Calculated properties

Tricarbonyl(trimethylenemethane)ruthenium adsorbed on a full inhibitor layer of octylphosphonic acid (bound by OctPO3H2 + NH2* → PC8H18O3* + NH3; 4.3 per nm²), less one molecule per cell, on amorphous Si3N4 with surface densities of 4.3 NH2 and 4.3 NH per nm² (1.16 nm² supercell) was studied in rev-vdW-DF2//r²SCAN+rVV10 (remark: not checked against measurements; energies may be too low, as the slab itself rearranged; one patch of a glass that a learned potential made; the reference layer relaxed to a lower form; the slab has a lower form), where its molecular adsorption energy (negative if bound) equals -0.63 eV.

The reaction [C7H17NO2Si]H* + Hf(NMe2)4 → [C7H17NO2Si]Hf(NMe2)3* + HNMe2 (Hf(NMe2)4 = tetrakis(dimethylamido)hafnium) at a full inhibitor layer of (3-aminopropyl)triethoxysilane (bound by APTES + H* → SiC7H18NO2* + C2H6O; 1.7 per nm²), less one molecule per cell, on amorphous HfO2 with 6.7 OH per nm² (1.19 nm² cell) was studied in HSE06-D3(BJ)//r²SCAN+rVV10 (remark: not checked against measurements; one patch of a glass that a learned potential made; the reference layer relaxed to a lower form), where its ETS relative to the separated reactants equals 0.17 eV, its activation barrier from the adsorbed state equals 1.69 eV, its reaction energy to the adsorbed products, relative to the separated reactants equals -0.70 eV and its overall energy change of reaction from isolated reactants to isolated products equals -0.25 eV.

The reaction O-H* + Ru(tmm)(CO)3 → O-Ru(CO)3(tmm·H)* (Ru(tmm)(CO)3 = tricarbonyl(trimethylenemethane)ruthenium) at a full inhibitor layer of (tert-butyl)(dimethylamino)dimethylsilane (bound by SiMe2(tBu)(NMe2) + H* → SiC6H15* + C2H7N; 0.7 per nm²) on methylated a-SiO2 (SiOCH model) with 2.8 Si-CH3 and 1.4 OH per nm² (1.45 nm² supercell) was studied in r²SCAN+rVV10 (remark: one patch of a glass that a learned potential made; the slab may have a lower form), where its Bader charge on the reacting O atom in the transition state equals -1.43 e, its Bader charge on the reacting H atom in the transition state equals 0.50 e, its Bader charge on the reacting Ru atom in the transition state equals 1.03 e and its Bader charge on the reacting C atom in the transition state equals -0.18 e.

The reaction C2H5S* → C2H5* + S* at a full inhibitor layer of diethyl disulfide (bound by Et2S2 → 2 C2H5S*; 2.7 per nm²) on clean W(110) (1.48 nm² supercell) was studied in rev-vdW-DF2//r²SCAN+rVV10 (remark: r2SCAN+rVV10 missed its lab check on layers' densities and losses), where its activation energy Ea equals 0.26 eV.